Calculated properties

Formula, Space group, Case, Theory, Remark, Energy measured from that of the R3m ordering with an unlike-pair fraction of 15% [meV atom⁻¹]
rhombohedral SSeTa, No. 160, R3m order with 25% unlike pairs, mBEEF, doubtful: it includes the strain energy of another functional's geometry, -9.720